Calculated properties

harmonic transition-state theory on RPBE//rev-vdW-DF2 gives the step in which adsorbed RuCl4 and adsorbed Zn react to give adsorbed RuCl3 and adsorbed ZnCl on Ru(0001) (remark: the saddle is only one stage's, and another may be higher; a lower path, on which other bonds change too, may exist; DFT didn't follow the whole path) a log10 k_fwd (s⁻¹ per site, unit coverages) at 200 °C of 9.8, a log10 k_fwd (s⁻¹ per site, unit coverages) at 300 °C of 10.5, a log10 k_fwd (s⁻¹ per site, unit coverages) at 400 °C of 11.0 and a base-10 logarithm of the per-site reverse rate constant in s⁻¹ at 300 °C and unit coverages of 8.3.